compound	system	method	remark	E$_{th}$ (thermochemical, 0 K) [eV]
gas-phase ion-pair formation e⁻ + AsMe2(SiMe3) → AsMe2⁻ + SiMe3⁺ + e⁻	-	ωB97M-V//ωB97X-D3(BJ)	not checked against measurements	8.28
the gas-phase ion-pair formation e⁻ + HfF4(NCMe) → HfF4⁻ + MeCN⁺ + e⁻	NCMe: acetonitrile	CCSD(T)//ωB97X-D3(BJ)	not checked against measurements	12.55
reaction ReI$_{5}$(g) + e⁻ → ReI$_{4}$⁻(g) + I(g)	-	CCSD(T)//ωB97X-D3(BJ)	not checked against measurements; a large triples correction	-2.09
gas-phase ion-pair formation e⁻ + Cu(acac)(C2Me2) → Cu(acac)⁻ + MeC≡CMe⁺ + e⁻	C2Me2: 2-butyne, acac: acetylacetonato	ωB97M-V//ωB97X-D3(BJ)	not checked against measurements	10.46
gas-phase dissociative ionization e⁻ + NbCl4(OtBu) → NbCl3(OtBu)⁺ + Cl + 2 e⁻	-	ωB97M-V//ωB97X-D3(BJ)	not checked against measurements	9.96
the gas-phase dissociative ionization e⁻ + Pd(OH)(hfac) → Pd(hfac)⁺ + OH + 2 e⁻	hfac: hexafluoroacetylacetonato	ωB97M-V//ωB97X-D3(BJ)	not checked against measurements	11.13
gas-phase dissociative ionization e⁻ + AlMe(acac) → Al(acac)⁺ + CH3 + 2 e⁻	acac: acetylacetonato	CCSD(T)//ωB97X-D3(BJ)	not checked against measurements	8.71
gas-phase dissociative electron attachment e⁻ + La(NH2)(OiPr)2 → La(NH2)(OiPr) + OiPr⁻	-	ωB97M-V//ωB97X-D3(BJ)	not checked against measurements	3.09
gas-phase dissociative electron attachment e⁻ + La(NEtMe)2(OH) → La(NEtMe)(OH)⁻ + NEtMe	-	ωB97M-V//ωB97X-D3(BJ)	not checked against measurements	2.82
gas-phase dissociative ionization e⁻ + MgCpCl → MgCl⁺ + Cp + 2 e⁻	-	ωB97M-V//ωB97X-D3(BJ)	not checked against measurements	11.26
gas-phase dissociative ionization e⁻ + Mo(C4H6)(CO)2 → Mo(CO)2 + 1,3-C4H6⁺ + 2 e⁻	ligand: butadiene	CCSD(T)//ωB97X-D3(BJ)	not checked against measurements; a ground state's spin is unsure	12.17
gas-phase ion-pair formation e⁻ + Co(CO)2(NO)(SMe2) → Co(CO)2(SMe2)⁺ + NO⁻ + e⁻	-	r2SCAN-D4//ωB97X-D3(BJ)	not checked against measurements	8.85
gas-phase ion-pair formation e⁻ + VHEt3 → VHEt2⁺ (rearranged) + C2H5⁻ + e⁻	-	CCSD(T)//ωB97X-D3(BJ)	not checked against measurements; some of this molecule's thresholds have a large triples correction; a ground state's spin is unsure	8.90
gas-phase dissociative ionization e⁻ + LaCp2H → LaCp2 + H⁺ + 2 e⁻	-	B2GP-PLYP-D3(BJ)//ωB97X-D3(BJ)	not checked against measurements	16.40
Mn(CO)3 + Br⁺ + 2e⁻ channel in the electron ionization of gas-phase MnBr(CO)3	-	CCSD(T)//ωB97X-D3(BJ)	not checked against measurements; some of this molecule's thresholds have a large triples correction; spin-contaminated	15.66
gas-phase ion-pair formation e⁻ + Pt(CO)2(NCMe) → Pt(CO)(NCMe)⁻ (rearranged) + CO⁺ + e⁻	NCMe: acetonitrile	r2SCAN-D4//ωB97X-D3(BJ)	not checked against measurements	14.05